compound & system & theory & remark & ¹⁸⁹Os HFC constant a_iso [MHz] \\
\hline
corundum (aluminum(III) oxide) & Os atom occupying an Al lattice site, charge +2, spin 3/2, about C3 symmetry, nucleus: Os with 6 O at 1.91 to 1.96 Å, part of the defect and with the most spin & DD-PBE0 on HSE06 geometries & transition-metal guests' couplings missed their lab check; much of the isotropic part may be the PAW potential's error; the PAW potential made test molecules' isotropic parts too large; the orbital term is left out, and may be large; the isotropic part lacks core polarization & -393 \\